Computed values

Cd2MgSe3 (Cmc21, No. 36), temperature: 300; Boltzmann equation in r²SCAN+rVV10; average κL at 300 K (BTE, r2SCAN) 3.73 W m⁻¹ K⁻¹; lowest directional κL at 300 K (r2SCAN, phonon BTE) 3.53 W m⁻¹ K⁻¹; κph anisotropy ratio (max/min, 300 K, r2SCAN-BTE) 1.16; mean phonon Γ/ω at 300 K (r2SCAN BTE) 1.68 %; r2SCAN BTE coherent share of κ_lat at 300 K 2.52 %
Ba4Bi2O (I4mm), temperature: 600, bands: hse06, carriers: holes, doping: 19; AMSET without the carriers' screening of phonons (r²SCAN's bands fitted to HSE06's, without spin-orbit coupling); AMSET thermopower at 600 K for 10¹⁹ cm⁻³ hole doping 367 μV/K; peak thermoelectric power factor (PF) for holes calculated with AMSET at 600 K 7.9 μW/(cm K²); maximum p-type power factor along the best axis at 600 K from AMSET 11.8 μW/(cm K²); ratio of the maximum p-type power factor along the best axis to the worst-axis power factor at the same carrier concentration (AMSET, 600 K) 42.5; maximum p-type thermoelectric figure of merit at 600 K (assumed κL) 0.40
chalcopyrite MgSnAs2 (I-42d); r²SCAN+rVV10 with independent particles and HSE06's gap; polarization anisotropy of the absorption onset 0.09 eV; IPA optical dielectric constant 9.56; maximum theoretical power conversion efficiency (PCE) of a solar absorber layer 500 nm thick 29.8 %; linear absorption coefficient at a wavelength of 589 nm 6.55 per μm
In4Se3S (P63mc); derived from AMSET without the carriers' screening of phonons (r²SCAN's bands fitted to HSE06's, with spin-orbit coupling), and from the phonons' Boltzmann equation (r²SCAN+rVV10); peak n-type ZT at 600 K with the lattice thermal conductivity scaled from 300 K 0.078
AgBi3S5 (C2/m), (001) surface; r²SCAN+rVV10 (remark: may be polar); surface energy per unit area 0.50 J m-2
Sc3SiSe2 (C2/m); r²SCAN; mass per unit volume 4.32 g/cm³; energy above the lowest-energy combination of other phases -3 meV/atom; crystal binding energy relative to isolated atoms 5.17 eV per atom; total density of states (TDOS) at EF 0.33 per eV per atom
ZrCo3B2 (P6/mmm); r²SCAN+rVV10, from the optical spectrum; intraband plasma frequency 4.68 eV
LaCo2Ge2 (I4/mmm); r²SCAN+DMFT at 600 K with a fixed double counting (remark: with mostly assumed scattering); DMFT power factor in the paramagnetic state at 600 K 0.0 μW/(cm K²); κe(600 K) from paramagnetic DMFT 29.4 W m⁻¹ K⁻¹